DFT results

According to ωB97M-V/SMD//B3LYP-D4 with 12 explicit outer waters, the reaction [Co(H2O)6]²⁺ + C2O4²⁻ ⇌ [Co(C2O4)(H2O)4] + 2 H2O in aqueous solution (ligand, in any protonation state: oxalate) (remark: this method missed its lab check; the method's mean absolute error on like measurements is 1.8 log units) has a lg K for complex formation at 25 °C of 8.5 and a ΔrG° at 25 °C of -48.8 kJ/mol. According to LC-ωPBE-D3(BJ)/SMD//B3LYP-D4 with no outer waters, the displacement of one H2O from [Zn(H2O)6]²⁺(aq) by SO4²⁻(aq) to form [Zn(SO4)(H2O)5](aq) (ligand, in any protonation state: sulfate) (remark: the same calculation in ωB97M-V/SMD missed its lab check; the method's mean absolute error on like measurements is 8.8 log units) has a lg K for complex formation at 25 °C of 9.5. At the LC-ωPBE-D3(BJ)/SMD//B3LYP-D4 with no outer waters level, [Co(NH3)2(H2O)4]²⁺ + NH3 ⇌ [Co(NH3)3(H2O)3]²⁺ + H2O in water (remark: the same calculation in ωB97M-V/SMD missed its lab check; the method's mean absolute error on like measurements is 8.8 log units) shows a lg K for complex formation at 25 °C of 4.6. At the r²SCAN-D4/SMD//B3LYP-D4 with no outer waters level, the complexation reaction [Cu(C3H4N2)(OH)] + C3H3N2⁻ → [Cu(C3H3N2)2]⁻ + H2O in water (ligand, in any protonation state: imidazole) (remark: the same calculation in ωB97M-V/SMD missed its lab check; the method's mean absolute error on like measurements is 8.8 log units) shows a lg K for complex formation at 25 °C of 7.4. According to r²SCAN-D4/SMD//B3LYP-D4 with 12 explicit outer waters, the aqueous equilibrium [Cu(SO4)(H2O)5] + SO4²⁻ ⇌ [Cu(SO4)2(H2O)4]²⁻ + H2O (ligand, in any protonation state: sulfate) (remark: the same calculation in ωB97M-V/SMD missed its lab check; the method's mean absolute error on like measurements is 1.9 log units) has a lg K for complex formation at 25 °C of 2.1. According to LC-ωPBE-D3(BJ)/SMD//B3LYP-D4 with no outer waters, the aqueous equilibrium [Au(H2O)2]⁺ + C3H3N2⁻ ⇌ [Au(C3H4N2)(OH)] + H2O (ligand, in any protonation state: imidazole) (remark: the same calculation in ωB97M-V/SMD missed its lab check; the method's mean absolute error on like measurements is 8.8 log units) has a lg K for complex formation at 25 °C of 29.8. According to r²SCAN-D4/SMD//B3LYP-D4 with no outer waters, the displacement of 3 H2O from [FeCl3(H2O)3] by Cl⁻ to yield [FeCl4]⁻ in water (remark: the same calculation in ωB97M-V/SMD missed its lab check; the method's mean absolute error on like measurements is 8.8 log units) has a lg K for complex formation at 25 °C of 13.1. At the LC-ωPBE-D3(BJ)/SMD//B3LYP-D4 with no outer waters level, the aqueous equilibrium [Ni(H2O)6]²⁺ + C7H4O3²⁻ ⇌ [Ni(C7H4O3)(H2O)4] + 2 H2O (ligand, in any protonation state: salicylate) (remark: the same calculation in ωB97M-V/SMD missed its lab check; the method's mean absolute error on like measurements is 8.8 log units) shows a lg K for complex formation at 25 °C of 21.1. According to PBE0-D3(BJ)/SMD//B3LYP-D4 with no outer waters, [SbF4(H2O)]⁻ + F⁻ = [SbF5]²⁻ + H2O (aqueous) (remark: the same calculation in ωB97M-V/SMD missed its lab check; the method's mean absolute error on like measurements is 8.8 log units) has a lg K for complex formation at 25 °C of 8.4. At the LC-ωPBE-D3(BJ)/SMD//B3LYP-D4 with no outer waters level, the aqueous equilibrium [Fe(CN)4(H2O)2]⁻ + CN⁻ ⇌ [Fe(CN)5(H2O)]²⁻ + H2O (ligand, in any protonation state: cyanide) (remark: the same calculation in ωB97M-V/SMD missed its lab check; the method's mean absolute error on like measurements is 8.8 log units) shows a lg K for complex formation at 25 °C of 16.6. According to ωB97M-V/C-PCM//B3LYP-D4 with no outer waters, the aqueous equilibrium [Ga(H2O)6]³⁺ + C4H4O6²⁻ ⇌ [Ga(C4H4O6)(H2O)4]⁺ + 2 H2O (ligand, in any protonation state: L-tartrate) (remark: the same calculation in ωB97M-V/SMD missed its lab check) has a lg K for complex formation at 25 °C of 32.7. At the ωB97M-V/C-PCM//B3LYP-D4 with no outer waters level, the aqueous equilibrium [Au(H2O)2]⁺ + SO3²⁻ ⇌ [Au(SO3)(H2O)]⁻ + H2O (ligand, in any protonation state: sulfite) (remark: the same calculation in ωB97M-V/SMD missed its lab check) shows a lg K for complex formation at 25 °C of 32.8. At the ωB97M-V/SMD//B3LYP-D4 with no outer waters level, the reaction of [Cu(C2H3O2)(H2O)5]⁺ with C2H3O2⁻ in water yielding dissolved [Cu(C2H3O2)2(H2O)3] plus 2 H2O (ligand, in any protonation state: acetate) (remark: this method missed its lab check; the method's mean absolute error on like measurements is 8.1 log units) shows a lg K for complex formation at 25 °C of 7.5 and a ΔrG° at 25 °C of -43.1 kJ/mol. At the ωB97M-V/SMD//B3LYP-D4 with 12 explicit outer waters level, the formation of [Zn(C7H6N2)(OH)(H2O)2]⁺ from [Zn(H2O)6]²⁺ and C7H5N2⁻ with release of 3 H2O in aqueous solution (ligand, in any protonation state: benzimidazole) (remark: this method missed its lab check; the method's mean absolute error on like measurements is 1.8 log units) shows a lg K for complex formation at 25 °C of 9.6 and a ΔrG° at 25 °C of -54.5 kJ/mol. According to r²SCAN-D4/SMD//B3LYP-D4 with 12 explicit outer waters, the aqueous-phase conversion of [Ru(H2O)6]³⁺ to [Ru(C2H3O3)(H2O)4]²⁺ by uptake of C2H3O3⁻ and loss of 2 H2O (ligand, in any protonation state: glycolate) (remark: the same calculation in ωB97M-V/SMD missed its lab check; the method's mean absolute error on like measurements is 1.9 log units) has a lg K for complex formation at 25 °C of 6.5. At the DLPNO-CCSD(T)/CBS//B3LYP-D4 plus ωB97M-V/SMD solvation with no outer waters level, the aqueous equilibrium [InF2(H2O)4]⁺ + F⁻ ⇌ [InF3(H2O)4] (remark: the same calculation in ωB97M-V/SMD missed its lab check; the method's mean absolute error on like measurements is 9.5 log units; a structure keeps a stray imaginary mode) shows a lg K for complex formation at 25 °C of 14.2.